DFT results

Calculations on interstitial H near the a-HfO2/a-In3GaZn2O8 interface (on the a-HfO2 side, 1.7 Å from interface 1, bonds: 1 O at charge +1, 1 In and 1 Zn at charge -1) with HISS (remark: one site in one model; one charge is only metastable; its depth differs with its charge; the same calculation in HSE06 missed its lab check) yield a transition level above valence band of amorphous In3GaZn2O8 (+1/-1) of 3.63 eV. Calculations on missing O atom near the interface of amorphous Al2O3 with amorphous In3GaZn2O8 (mixed In/Zn coordination (3 In, 1 Zn), 5.4 Å inside a-In3GaZn2O8 from interface 1) with TASK (remark: one site in one model; a metastable level in HSE06; the glass itself may hold the carrier; not converged with the cell's size; a charge may be bound only by the small cell; the same calculation in HSE06 missed its lab check) yield a transition level above valence band of amorphous In3GaZn2O8 (+1/0) of 1.61 eV.